r²SCAN+U shifted to the HSE06 gap predicts that monoclinic LiFeSe2O8 (C2/m) has an onset of direct absorption at 1 per μm of 3.76 eV, a computed onset above band gap of 0.26 eV, an onset of direct absorption at 10 per μm of 4.18 eV, a direct absorption at 589 nm of 0.00 per μm and an efficiency of an ideal solar cell 0.5 μm thick by direct absorption of 0.5 %. r²SCAN+rVV10 shifted to the HSE06 gap gives triclinic C8H18Cl2N6O4Pt (P-1) an onset of direct absorption at 1 per μm of 5.06 eV, a computed onset above band gap of 0.50 eV, an onset of direct absorption at 10 per μm of 5.16 eV, a direct absorption at 589 nm of 0.00 per μm and an efficiency of an ideal solar cell 0.5 μm thick by direct absorption of 0.0 %. r²SCAN shifted to the HSE06 gap predicts that tetragonal CaKRb2F5 (P4/mmm) has an onset of direct absorption at 1 per μm of 7.46 eV, a computed onset above band gap of 0.06 eV, an onset of direct absorption at 10 per μm of 9.34 eV, a direct absorption at 589 nm of 0.00 per μm and an efficiency of an ideal solar cell 0.5 μm thick by direct absorption of 0.0 %. r²SCAN+rVV10 shifted to the HSE06 gap gives rhombohedral ZnK4Cl6 (R-3c) an onset of direct absorption at 1 per μm of 5.98 eV, a computed onset above band gap of 0.22 eV, an onset of direct absorption at 10 per μm of 6.41 eV, a direct absorption at 589 nm of 0.00 per μm and an efficiency of an ideal solar cell 0.5 μm thick by direct absorption of 0.0 %. r²SCAN+rVV10 shifted to the HSE06 gap predicts that RbAgLaBr5 (C2/c) has an onset of direct absorption at 1 per μm of 4.45 eV, a computed onset above band gap of 0.06 eV, an onset of direct absorption at 10 per μm of 4.68 eV, a direct absorption at 589 nm of 0.00 per μm and an efficiency of an ideal solar cell 0.5 μm thick by direct absorption of 0.0 %. r²SCAN+U shifted to the HSE06 gap predicts that rhombohedral NbFeNi2O6 (R3) has an onset of direct absorption at 1 per μm of 3.54 eV, a computed onset above band gap of 0.01 eV, an onset of direct absorption at 10 per μm of 3.70 eV, a direct absorption at 589 nm of 0.00 per μm and an efficiency of an ideal solar cell 0.5 μm thick by direct absorption of 1.1 %. r²SCAN shifted to the HSE06 gap gives hexagonal Sc2O2S (P6_3/mmc) an onset of direct absorption at 1 per μm of 3.81 eV, a computed onset above band gap of 0.63 eV, an onset of direct absorption at 10 per μm of 4.11 eV, a direct absorption at 589 nm of 0.00 per μm and an efficiency of an ideal solar cell 0.5 μm thick by direct absorption of 0.2 %. r²SCAN+rVV10 shifted to the HSE06 gap gives monoclinic C14H9CuNO5 (P2_1) an onset of direct absorption at 1 per μm of 3.86 eV, a computed onset above band gap of 0.03 eV, an onset of direct absorption at 10 per μm of 4.49 eV, a direct absorption at 589 nm of 0.00 per μm and an efficiency of an ideal solar cell 0.5 μm thick by direct absorption of 0.1 %. r²SCAN shifted to the HSE06 gap predicts that tetragonal TiHfPb2O6 (I4mm) has an onset of direct absorption at 1 per μm of 4.04 eV, a computed onset above band gap of 0.61 eV, an onset of direct absorption at 10 per μm of 4.53 eV, a direct absorption at 589 nm of 0.00 per μm and an efficiency of an ideal solar cell 0.5 μm thick by direct absorption of 0.0 %. r²SCAN shifted to the HSE06 gap gives orthorhombic YBa4SbO8 (Cmmm) an onset of direct absorption at 1 per μm of 5.26 eV, a computed onset above band gap of 0.57 eV, an onset of direct absorption at 10 per μm of 6.11 eV, a direct absorption at 589 nm of 0.00 per μm and an efficiency of an ideal solar cell 0.5 μm thick by direct absorption of 0.0 %. r²SCAN shifted to the HSE06 gap predicts that trigonal TcNaRbF6 (P-31c) has an onset of direct absorption at 1 per μm of 6.01 eV, a computed onset above band gap of 1.49 eV, an onset of direct absorption at 10 per μm of 7.76 eV, a direct absorption at 589 nm of 0.00 per μm and an efficiency of an ideal solar cell 0.5 μm thick by direct absorption of 0.0 %. r²SCAN+rVV10 shifted to the HSE06 gap predicts that monoclinic C14H18Cl2N2O2Pd (P2_1/c) has an onset of direct absorption at 1 per μm of 3.64 eV, a computed onset above band gap of 0.35 eV, an onset of direct absorption at 10 per μm of 3.86 eV, a direct absorption at 589 nm of 0.00 per μm and an efficiency of an ideal solar cell 0.5 μm thick by direct absorption of 0.7 %. r²SCAN+rVV10 shifted to the HSE06 gap gives triclinic PdN4H6O4 (P-1) an onset of direct absorption at 1 per μm of 4.09 eV, a computed onset above band gap of 0.31 eV, an onset of direct absorption at 10 per μm of 4.23 eV, a direct absorption at 589 nm of 0.00 per μm and an efficiency of an ideal solar cell 0.5 μm thick by direct absorption of 0.0 %. r²SCAN shifted to the HSE06 gap gives orthorhombic NpUCsO6 (Imma) an onset of direct absorption at 1 per μm of 3.00 eV, a computed onset above band gap of 0.12 eV, an onset of direct absorption at 10 per μm of 3.59 eV, a direct absorption at 589 nm of 0.00 per μm and an efficiency of an ideal solar cell 0.5 μm thick by direct absorption of 3.3 %. r²SCAN shifted to the HSE06 gap gives trigonal Cr2MgSrO8 (P-3m1) an onset of direct absorption at 1 per μm of 4.16 eV, a computed onset above band gap of 0.22 eV, an onset of direct absorption at 10 per μm of 4.20 eV, a direct absorption at 589 nm of 0.00 per μm and an efficiency of an ideal solar cell 0.5 μm thick by direct absorption of 0.0 %. r²SCAN shifted to the HSE06 gap predicts that monoclinic AgHfO5As (C2/c) has an onset of direct absorption at 1 per μm of 4.39 eV, a computed onset above band gap of 0.68 eV, an onset of direct absorption at 10 per μm of 5.52 eV, a direct absorption at 589 nm of 0.00 per μm and an efficiency of an ideal solar cell 0.5 μm thick by direct absorption of 0.0 %.